Computed values

Crystal; Space group; Method; Result
Mg2 Pd1 Zn3; R3̄m; DFT (r2SCAN); "free-carrier plasma frequency 6.38 eV; vF,rms 9.81 ×10⁵ m/s; resistivity–mean free path product (ρλ) 12.6 ×10⁻¹⁶ Ω m²; ωp,min 5.84 eV; maximum Drude plasma frequency 6.64 eV; resistivity scaling figure of merit ρλ for the best axis 11.5 ×10⁻¹⁶ Ω m²"
CrSe2; P-3m1; r²SCAN+rVV10; "free-carrier plasma frequency 3.97 eV; vF,rms 4.97 ×10⁵ m/s; resistivity–mean free path product (ρλ) 16.1 ×10⁻¹⁶ Ω m²; ωp,min 3.24 eV; maximum Drude plasma frequency 4.28 eV; resistivity scaling figure of merit ρλ for the best axis 13.8 ×10⁻¹⁶ Ω m²"
CuAgZn4; P4/mmm; DFT (r2SCAN); "free-carrier plasma frequency 8.53 eV; vF,rms 14.1 ×10⁵ m/s; resistivity–mean free path product (ρλ) 9.80 ×10⁻¹⁶ Ω m²; ωp,min 8.20 eV; maximum Drude plasma frequency 8.70 eV; resistivity scaling figure of merit ρλ for the best axis 9.37 ×10⁻¹⁶ Ω m²"
Y2MnNiAl4; Amm2; DFT (r2SCAN); "free-carrier plasma frequency 2.64 eV; vF,rms 3.98 ×10⁵ m/s; resistivity–mean free path product (ρλ) 31.2 ×10⁻¹⁶ Ω m²; ωp,min 1.62 eV; maximum Drude plasma frequency 3.03 eV; resistivity scaling figure of merit ρλ for the best axis 24.3 ×10⁻¹⁶ Ω m²"
La6 Se3 Sn2 Te1; C2/m; r²SCAN+rVV10; "free-carrier plasma frequency 2.86 eV; vF,rms 5.13 ×10⁵ m/s; resistivity–mean free path product (ρλ) 31.9 ×10⁻¹⁶ Ω m²; ωp,min 2.79 eV; maximum Drude plasma frequency 2.98 eV; resistivity scaling figure of merit ρλ for the best axis 30.7 ×10⁻¹⁶ Ω m²"
Cr1 Ru2 V5; I4/mmm; DFT (r2SCAN); "free-carrier plasma frequency 4.50 eV; vF,rms 5.17 ×10⁵ m/s; resistivity–mean free path product (ρλ) 14.2 ×10⁻¹⁶ Ω m²; ωp,min 3.98 eV; maximum Drude plasma frequency 4.73 eV; resistivity scaling figure of merit ρλ for the best axis 13.1 ×10⁻¹⁶ Ω m²"
Ru1 Ti2 V2; I4/mmm; DFT (r2SCAN); "free-carrier plasma frequency 3.56 eV; vF,rms 3.33 ×10⁵ m/s; resistivity–mean free path product (ρλ) 14.3 ×10⁻¹⁶ Ω m²; ωp,min 2.30 eV; maximum Drude plasma frequency 4.05 eV; resistivity scaling figure of merit ρλ for the best axis 11.3 ×10⁻¹⁶ Ω m²"
Ag1 As4 Au3 Ba2; P4̄m2; DFT (r2SCAN); "free-carrier plasma frequency 3.73 eV; vF,rms 5.39 ×10⁵ m/s; resistivity–mean free path product (ρλ) 20.9 ×10⁻¹⁶ Ω m²; ωp,min 2.04 eV; maximum Drude plasma frequency 4.34 eV; resistivity scaling figure of merit ρλ for the best axis 15.9 ×10⁻¹⁶ Ω m²"
P1 Sc3; Pnma; DFT (r2SCAN); "free-carrier plasma frequency 1.13 eV; vF,rms 1.47 ×10⁵ m/s; resistivity–mean free path product (ρλ) 60.3 ×10⁻¹⁶ Ω m²; ωp,min 0.97 eV; maximum Drude plasma frequency 1.33 eV; resistivity scaling figure of merit ρλ for the best axis 43.5 ×10⁻¹⁶ Ω m²"
Cr1 N3 Y2; Immm; DFT (r2SCAN); "free-carrier plasma frequency 2.28 eV; vF,rms 3.96 ×10⁵ m/s; resistivity–mean free path product (ρλ) 39.3 ×10⁻¹⁶ Ω m²; ωp,min 0.63 eV; maximum Drude plasma frequency 3.84 eV; resistivity scaling figure of merit ρλ for the best axis 14.2 ×10⁻¹⁶ Ω m²"
Al4 Ge2 Sr3; P6̄2m; DFT (r2SCAN); "free-carrier plasma frequency 3.46 eV; vF,rms 5.51 ×10⁵ m/s; resistivity–mean free path product (ρλ) 24.3 ×10⁻¹⁶ Ω m²; ωp,min 2.99 eV; maximum Drude plasma frequency 4.25 eV; resistivity scaling figure of merit ρλ for the best axis 16.4 ×10⁻¹⁶ Ω m²"
NiCuGa4; I4/mcm; DFT (r2SCAN); "free-carrier plasma frequency 6.52 eV; vF,rms 7.68 ×10⁵ m/s; resistivity–mean free path product (ρλ) 9.34 ×10⁻¹⁶ Ω m²; ωp,min 6.51 eV; maximum Drude plasma frequency 6.52 eV; resistivity scaling figure of merit ρλ for the best axis 9.10 ×10⁻¹⁶ Ω m²"
Pd6 Ti1 Tl1; P4/mmm; DFT (r2SCAN); "free-carrier plasma frequency 3.34 eV; vF,rms 4.71 ×10⁵ m/s; resistivity–mean free path product (ρλ) 24.8 ×10⁻¹⁶ Ω m²; ωp,min 2.67 eV; maximum Drude plasma frequency 3.62 eV; resistivity scaling figure of merit ρλ for the best axis 21.5 ×10⁻¹⁶ Ω m²"
In4 Li5; P3̄m1; DFT (r2SCAN); "free-carrier plasma frequency 4.48 eV; vF,rms 9.91 ×10⁵ m/s; resistivity–mean free path product (ρλ) 25.0 ×10⁻¹⁶ Ω m²; ωp,min 4.47 eV; maximum Drude plasma frequency 4.50 eV; resistivity scaling figure of merit ρλ for the best axis 24.9 ×10⁻¹⁶ Ω m²"
Ni9 V1 Y2; P4/mmm; DFT (r2SCAN); "free-carrier plasma frequency 2.69 eV; vF,rms 3.44 ×10⁵ m/s; resistivity–mean free path product (ρλ) 27.9 ×10⁻¹⁶ Ω m²; ωp,min 2.44 eV; maximum Drude plasma frequency 2.81 eV; resistivity scaling figure of merit ρλ for the best axis 24.7 ×10⁻¹⁶ Ω m²"
Ag3Au4Sn; I4/mmm; DFT (r2SCAN); "free-carrier plasma frequency 6.62 eV; vF,rms 11.0 ×10⁵ m/s; resistivity–mean free path product (ρλ) 13.1 ×10⁻¹⁶ Ω m²; ωp,min 5.45 eV; maximum Drude plasma frequency 7.14 eV; resistivity scaling figure of merit ρλ for the best axis 11.3 ×10⁻¹⁶ Ω m²"
Pt2 Sb3 Sn1; Pm; DFT (r2SCAN); "free-carrier plasma frequency 3.80 eV; vF,rms 7.67 ×10⁵ m/s; resistivity–mean free path product (ρλ) 27.1 ×10⁻¹⁶ Ω m²; ωp,min 2.48 eV; maximum Drude plasma frequency 4.92 eV; resistivity scaling figure of merit ρλ for the best axis 16.2 ×10⁻¹⁶ Ω m²"
ScFe3Si2; P6/mmm; DFT (r2SCAN); "free-carrier plasma frequency 1.58 eV; vF,rms 2.85 ×10⁵ m/s; resistivity–mean free path product (ρλ) 59.0 ×10⁻¹⁶ Ω m²; ωp,min 1.41 eV; maximum Drude plasma frequency 1.88 eV; resistivity scaling figure of merit ρλ for the best axis 48.1 ×10⁻¹⁶ Ω m²"
P1 Sc2 Zn1; Amm2; DFT (r2SCAN); "free-carrier plasma frequency 3.37 eV; vF,rms 3.63 ×10⁵ m/s; resistivity–mean free path product (ρλ) 16.1 ×10⁻¹⁶ Ω m²; ωp,min 2.52 eV; maximum Drude plasma frequency 4.43 eV; resistivity scaling figure of merit ρλ for the best axis 9.33 ×10⁻¹⁶ Ω m²"
Ge4 Pd4 Pt5; I4/m; DFT (r2SCAN); "free-carrier plasma frequency 3.74 eV; vF,rms 4.59 ×10⁵ m/s; resistivity–mean free path product (ρλ) 17.8 ×10⁻¹⁶ Ω m²; ωp,min 3.51 eV; maximum Drude plasma frequency 4.17 eV; resistivity scaling figure of merit ρλ for the best axis 15.1 ×10⁻¹⁶ Ω m²"
Al3 La1 Ni1; Pnma; DFT (r2SCAN); "free-carrier plasma frequency 3.14 eV; vF,rms 3.83 ×10⁵ m/s; resistivity–mean free path product (ρλ) 21.1 ×10⁻¹⁶ Ω m²; ωp,min 2.12 eV; maximum Drude plasma frequency 4.42 eV; resistivity scaling figure of merit ρλ for the best axis 10.9 ×10⁻¹⁶ Ω m²"
Ni1 Sb1 Y2; Amm2; DFT (r2SCAN); "free-carrier plasma frequency 2.83 eV; vF,rms 3.72 ×10⁵ m/s; resistivity–mean free path product (ρλ) 24.3 ×10⁻¹⁶ Ω m²; ωp,min 2.04 eV; maximum Drude plasma frequency 3.63 eV; resistivity scaling figure of merit ρλ for the best axis 15.2 ×10⁻¹⁶ Ω m²"
B6 Ni21 Ta2; Fm3̄m; DFT (r2SCAN); "free-carrier plasma frequency 2.65 eV; vF,rms 2.03 ×10⁵ m/s; resistivity–mean free path product (ρλ) 15.5 ×10⁻¹⁶ Ω m²"
Cr5 Rh6 Sn1; Immm; DFT (r2SCAN); "free-carrier plasma frequency 3.11 eV; vF,rms 2.54 ×10⁵ m/s; resistivity–mean free path product (ρλ) 13.9 ×10⁻¹⁶ Ω m²; ωp,min 2.82 eV; maximum Drude plasma frequency 3.41 eV; resistivity scaling figure of merit ρλ for the best axis 11.4 ×10⁻¹⁶ Ω m²"